Computed values

Compound	Symmetry	Case	Theory	Remark	Sole stable charge state [e]
cubic indium oxide	-	Er substitutional on In, 24d site, 6-fold O coordination, mean distance 2.19 Å	HSE	a further charge may be stable	0.00
tetragonal BaTiO3	P4mm	Sr on Ba's site	DD-RSH-CAM	the perfect host is probably unstable at 0 K; a further charge may be stable	0.00
BiSbTe<sub>3</sub>	P2/m, no. 10	point defect As<sub>Bi</sub>, chemically ordered alloy	r²SCAN+rVV10 with HSE06 band edges	this method missed its lab check	0.00
Al<sub>2</sub>AsSb	P-4m2, no. 115	point defect P<sub>As</sub>, chemically ordered alloy	HSE	-	0.00
Ga3AlP4	P-43m	Er on Ga's site, an ordered alloy	DD-RSH-CAM	-	0.00
InSb	-	point defect Ar<sub>i</sub>	r²SCAN+rVV10 with HSE06 band edges	a lower state may be missing; this method missed its lab check	0.00
rhombohedral InSe	-	point defect Te<sub>Se</sub>, site 3a, first coordination shell 3 × In, average site–In distance 2.65 Å	r²SCAN+rVV10 with HSE06 band edges	-	0.00
AlAs<sub>4</sub>In<sub>3</sub>	P-43m, no. 215	point defect Bi<sub>As</sub>, chemically ordered alloy	r²SCAN+rVV10 with HSE06 band edges	-	0.00